Calculated properties

DFT-PBE gives a fcc Pd(001) slab (thickness t = 5.9 Å) a density of states within about 0.2 eV of the Fermi level of 2.339 states/eV per atom.
PET-OMat-S (machine-learned potential) predicts that a neutral chromium vacancy defect (v_{Cr}) in CdCr2Se4 spinel (28-atom supercell, referenced to the pure elements) has a formation energy of 2.8 eV.
PBE+D3(BJ) predicts that a neutral gallium vacancy defect (v_{Ga}) in zinc-blende GaN (32-atom supercell, N-rich conditions) (remark: doubtful: it includes the strain energy of another functional's geometry) has a formation energy of 6.7 eV.
DFT-PBE gives monoclinic MgZnO2 (#8) a mean distance from Zn to its 4 nearest neighbours of 2.010 Å and a mean distance from Mg to its 4 nearest neighbours of 1.987 Å.
DFT-PBE predicts that monoclinic Cd6Te3SSe2 (#8) has a volume of 32 Å³ per atom.
DFT (LDA) predicts that a 2D sheet of monoclinic BiTaSe4 (#8) (2L) has a work function of 5.7 eV.
DFT-PBE predicts that an orthorhombic Pb2SeTe(010) slab (#26) (thickness t = 22.6 Å) has an ionization potential of 3.4 eV.
DFT (LDA) gives a neutral tellurium vacancy defect (v_{Te}) in hexagonal TaMo3S6Te2 (#187) (supercell of 36 atoms) a density of states within about 0.4 eV of the Fermi level of 0.245 states/eV per atom.
DFT-PBEsol gives the (100) surface of D022 VPt3 (I4/mmm) (5.8 Å film) a density of states within about 0.2 eV of the Fermi level of 1.145 states/eV per atom, a spin polarisation near the Fermi level of 38.66 % and a largest spin moment on one atom of 1.562 μB.
DFT-HSE06 predicts that a rhombohedral Al2PAs(11-20) slab (#160) (thickness t = 6.0 Å) has a calculated smallest direct gap of 0.980 eV.
DFT-r2SCAN gives the (001) facet of S phase (MgCuAl2) (thickness t = 3.5 Å) a density of states within about 0.2 eV of the Fermi level of 0.704 states/eV per atom.
DFT-PBEsol predicts that tetragonal CuO (#131) has a lattice constant a of 2.897 Å and a lattice constant c of 5.103 Å.
PET-OMat-S (machine-learned potential) gives neutral interstitial sulfur (S_{i}) in Chevrel-phase LaMo6S8 (30-atom supercell, referenced to the pure elements) a formation energy of 1.9 eV.
HSEsol gives iron substituting for zinc (Fe_{Zn}) (next to 2 S and 2 Se) in tetragonal Mg3Zn3S2Se4 (#115) (16.7% Fe doping) a calculated gap between filled and empty levels of 2.228 eV, a net spin moment of the cell of 4 μB and a largest spin moment on one atom of 3.506 μB.
DFT-PBEsol gives Sn substituting for Si (8-fold site) in Ca5Si3 (Fmmm) (1 in 12) a substitution energy of -0.9 eV.
DFT-HSE06 gives rhombohedral PbSiAs2 (#160) (remark: doubtful: the gap is so narrow that the bands may be crossed or inverted) a calculated smallest direct gap of 0.693 eV.
DFT-PBE gives neutral platinum on the selenium site (Pt_{Se}) (next to 1 Pd and 2 Pt) in monoclinic PtPdTe2Se2 (#6) (supercell of 24 atoms) a density of states within about 0.4 eV of the Fermi level of 0.367 states/eV per atom.
DFT-r2SCAN gives a neutral Sn vacancy (site 2 of 2) in Si3GeSn2 (P3m1) (24-atom cell, from the pure elements) a formation energy of 0.1 eV.
DFT-PBEsol predicts that monoclinic Ti2WSi2Ge4 (#5) has a density of states within about 0.4 eV of the Fermi level of 0.329 states/eV per atom and an energy of mixing from Ti2WGe6 and Ti2WSi6 in the C222 structure of 22.11 meV/atom.
DFT-HSE06 gives rhombohedral AlInGa2S6 (#146) a calculated widest gap near the Fermi level of 1.999 eV and a calculated gap between filled and empty levels of 1.999 eV.
DFT-PBEsol gives a rhombohedral BaCP2(10-10) slab (#166) (thickness t = 6.0 Å) a surface energy of 0.1 J/m².
HSE06@PBE gives a monoclinic NaBiO2(001) slab (#15) (thickness t = 4.8 Å) an electron affinity of 2.2 eV.
DFT-PBEsol predicts that the (001) surface of HfTiSi4 (P2/c) (12.1 Å film) has a mean distance to the nearest neighbour of 2.524 Å, a distance between the film's outermost nuclei of 10.90 Å and a shortest distance between two atoms of 2.398 Å.
DFT-r2SCAN gives an orthorhombic WVO4(100) slab (#65) (thickness t = 6.6 Å) (remark: not the ground state) a density of states within about 0.2 eV of the Fermi level of 0.339 states/eV per atom, a spin polarisation near the Fermi level of 62.39 % and a largest spin moment on one atom of 1.037 μB.
DFT-PBE gives cubic ZnTe a formation energy of -0.5 eV per atom. Measurements on it find a formation enthalpy of -119.3 kJ/mol (298 K).
DFT-PBE gives a monoclinic W2MoSi6(100) slab (#12) (thickness t = 11.8 Å) a work function of 4.8 eV.
PBE+D3(BJ) gives tetragonal Hf2ZrSnO8 (#121) (remark: doubtful: the cell and its end members may not have kept one structure) an energy of mixing from Hf3ZrO8 and ZrSn3O8 in the I-42m structure of -6.904 meV/atom.
DFT (LDA) predicts that a L21 Co2FeGe(110) slab (thickness t = 6.0 Å) (remark: doubtful: it includes the strain energy of another functional's geometry) has a surface energy of 2.2 J/m².
DFT-PBE gives monoclinic SiGe3S8 (#5) a lattice constant a of 8.460 Å, a lattice constant b of 8.379 Å and a lattice constant c of 8.321 Å.
AM05 predicts that a rhombohedral TiRh(11-20) slab (#166) (thickness t = 8.8 Å) has a work function of 3.4 eV.
DFT-PBEsol predicts that a rhombohedral Y2O3(0001) slab (#167) (thickness t = 10.0 Å) has a mean distance to the nearest neighbour of 2.157 Å, a distance between the film's outermost nuclei of 8.562 Å and a shortest distance between two atoms of 2.055 Å.
DFT-PBE predicts that orthorhombic Cd3SSeTe (#44) has a lattice constant a of 4.427 Å, a lattice constant b of 4.429 Å, a lattice constant c of 18.64 Å, a density of 5.232 g/cm³, a mean distance to the nearest neighbour of 2.671 Å and a shortest distance between two atoms of 2.604 Å.